GGA-PBEsol gives PtNi2Sn (space group Fm-3m) a density of states within about 0.2 eV of the Fermi level of 0.583 states/eV per atom and a mean Fermi velocity of 5.739 10⁵ m/s.
GGA-PBEsol gives WS3 (tungsten trisulfide) (space group P4/mbm) an energy relative to the P6/mmm structure of -79.27 meV/atom.